Calculated properties

- Zr4GaSnC2 (space group P-6m2): DFT-HSE06 DOS near EF (about ±0.2 eV) 0.254 states/eV per atom, isotropic shear modulus μ (Hill approximation) 102.2 GPa, Hill-averaged Young's modulus 246.9 GPa, elastic stiffness c11 284.8 GPa, elastic stiffness c12 71.96 GPa, elastic stiffness c13 73.22 GPa